First-principles data

Compound  Symmetry  Case  Theory  Remark  Result
β1-Cu3Al  Fm-3m, No. 225  zinc incorporated on the copper sublattice (next to 8 Cu), 4.17% Zn doping  optPBE-vdW  -  mean density of states in a window of roughly ±0.4 eV centred on EF 0.277 states/eV per atom
BeCu2Br4(1 0 0) surface  I-42m, No. 121  d_slab = 14.0 Å  SCAN+rVV10  -  EA 3.4 eV
Ca2TeCl2(11-20) surface  P-3m1, No. 164  d_slab = 9.0 Å  HSE03  -  computed electronic band gap 3.2 eV
Ti2RuAu  P4/mmm, No. 123  zirconium incorporated on the titanium sublattice, 1 in every 16 substituted  HSE06  -  mean density of states in a window of roughly ±0.4 eV centred on EF 0.601 states/eV per atom
Mn2Ta2O7  C2/m, No. 12  phosphorus incorporated on the tantalum sublattice, 1 in every 6 substituted  MGGAC  not the ground state  net spin magnetization integrated over the cell 30 μ_B; max. atomic spin moment ms 4.606 μ_B
KTlO2  R-3m, No. 166  cadmium incorporated on the thallium sublattice, 1 in every 13 substituted  HSE06  -  computed widest gap in the density of states around EF 1.517 eV; computed gap between the highest occupied and lowest unoccupied levels 0.357 eV; net spin magnetization integrated over the cell 1 μ_B; max. atomic spin moment ms 0.138 μ_B
WVS4  P-3m1, No. 164  scandium incorporated on the vanadium sublattice, 1 in every 6 substituted  PET-OMat-S (machine-learned potential)  doubtful: it includes the strain energy of another functional's geometry  ΔE_sub -0.2 eV
Ta2Nb4As3P3  Cm, No. 8  oxygen incorporated on the phosphorus sublattice (next to 5 Nb and 1 Ta), 1 in every 9 substituted  BEEF-vdW  -  mean density of states in a window of roughly ±0.4 eV centred on EF 0.289 states/eV per atom